Computed values

## PtGe2Te2S2 in C2/m
r2SCAN+rVV10 results
average second-order on-site IFC of Pt atoms: 252 N/m
average second-order on-site IFC of Ge atoms: 164 N/m
average second-order on-site IFC of Te atoms: 154 N/m
average second-order on-site IFC of S atoms: 100 N/m

## CaB₂C₆ in Fmm2, #42, temp. 600 K
r²SCAN results
median v_g (heat carriers, lowest-κ direction): 4.4 km/s
median heat-carrier lifetime in the least thermally conductive direction: 4.7 ps

## ordered Sr₀.₅Ca₀.₅O₂ in C2/m, #12
r²SCAN results
mean atomic volume: 13.7 Å^3/atom

## SrCaMg₂Sn₂ in P3m1, #156, holes
r2SCAN + SOC results
remark: The undoped crystal's own electrons and holes change the coefficient by 10 μV/K or more up to 10²⁰ per cm³ at 300 K, up to 10²⁰ at 600 K and up to 10²⁰ at 900 K, and the second set's often at heavier doping and lower temperature too. Those values, of which some even have their sign reversed, hang on the overlap, and on giving electrons and holes the same relaxation time. r2SCAN can close a real gap. HSE06 gives these bands no gap
thermopower at 900 K for a doping level of 1e+18 cm⁻³: -50 uV/K
thermopower at 900 K for a doping level of 1e+19 cm⁻³: -49 uV/K
thermopower at 900 K for a doping level of 1e+20 cm⁻³: -37 uV/K
thermopower at 900 K for a doping level of 1e+21 cm⁻³: 55 uV/K

## SrCd₂P₂ in P-3m1, #164
r²SCAN results
Fröhlich α (electrons): 0.368
electron polaron binding energy: 12 meV
e⁻ polaron eff. mass: 0.14 m0
hole polaron coupling constant (Froehlich alpha): 0.605
polaron binding energy for holes: 20 meV
hole polaron effective mass: 0.42 m0

## Ca₃MnN₃ in Cmcm, #63
r²SCAN results
remark: without LO-TO splitting
top zone-centre optical mode: 755 1/cm

## Lu₆Ge₄O₁₇ in P2/c, #13
r²SCAN results
optical dielectric constant: 3.44
ε_ionic: 6.92
refractive index n: 1.86
Δn: 0.013
normal-incidence reflectance below the band gap: 0.090
clamped-ion polarisability: 39.2 Å³ per formula unit

## CsLiCl2 in C2/c
r2SCAN+rVV10 and r2SCAN results
ν of the strongest IR band: 358 1/cm
band strength A of the most intense IR absorption: 147 km/mol
total infrared intensity: 645 km/mol
highest longitudinal-optic (LO) polar mode frequency: 437 1/cm

## BiSe₂ (bismuth diselenide) in C2/m, #12
r2SCAN+rVV10 results
lattice vibrational free energy at 50 K: 19 meV atom⁻¹
lattice vibrational free energy at 100 K: 11 meV atom⁻¹
lattice vibrational free energy at 200 K: -18 meV atom⁻¹
lattice vibrational free energy at 298 K: -59 meV atom⁻¹
lattice vibrational free energy at 600 K: -230 meV atom⁻¹
lattice vibrational free energy at 1000 K: -516 meV atom⁻¹

## CoGeS in P2₁/c, #14, electrons
HSE06 + SOC results
thermopower at 600 K for a doping level of 1e+18 cm⁻³: 139 uV/K
thermopower at 600 K for a doping level of 1e+19 cm⁻³: -234 uV/K
thermopower at 600 K for a doping level of 1e+20 cm⁻³: -344 uV/K
thermopower at 600 K for a doping level of 1e+21 cm⁻³: -159 uV/K

## hexagonal rubidium antimonide in P6₃/mmc, #194
r2SCAN + SOC results
remark: The undoped crystal's own electrons and holes change the coefficient by 10 μV/K or more up to 10¹⁹ per cm³ at 600 K and up to 10²⁰ at 900 K, and the second set's often at heavier doping and lower temperature too. Those values, of which some even have their sign reversed, hang on the gap, and on giving electrons and holes the same relaxation time. r2SCAN usually makes a gap too narrow. HSE06 gives these bands a gap of 0.59 eV
intrinsic S_aa(300 K): -615 uV/K
intrinsic S_aa(600 K): -300 uV/K
intrinsic S_aa(900 K): -212 uV/K
thermopower S (undoped, c direction, 300 K): -613 uV/K
thermopower S (undoped, c direction, 600 K): -302 uV/K
thermopower S (undoped, c direction, 900 K): -217 uV/K

## Sm₂SiO₄Se in Pbcm, #57, temp. 300 K
r²SCAN results
ω at 50% κ_ph accumulation: 53 1/cm
ω at 90% κ_ph accumulation: 245 1/cm

## ordered RuSe₀.₅S₁.₅ in P2₁, #4, S 2p3/2 core level
HSE results
VBM-referenced binding energy (BE): 161.43 eV

## SmCrO4 in I4122
r2SCAN+U results
maximum phonon frequency: 934 1/cm
highest LO phonon frequency at Γ: 891 1/cm
average phonon wavenumber: 368 1/cm
Debye temperature from the mean lattice vibrational frequency: 706 K
largest phonon band gap: 241 1/cm
zero-point energy (ZPE): 68.5 meV atom⁻¹

## CsAu₃Se₂ in P-3m1, #164, holes
HSE06 + SOC results
highest power factor normalised by the relaxation time at 300 K: 6.5 ×10¹⁰ W/(m K² s)
highest power factor normalised by the relaxation time at 600 K: 18 ×10¹⁰ W/(m K² s)
highest power factor normalised by the relaxation time at 900 K: 32 ×10¹⁰ W/(m K² s)

## SrAg₆O₄ in Pnna, #52, temp. 300 K
r²SCAN results
a-axis lattice thermal conductivity: 0.61 W/m·K
b-direction phonon thermal conductivity k_ph: 0.65 W/m·K
lattice thermal conductivity κ_l in the c direction: 0.70 W/m·K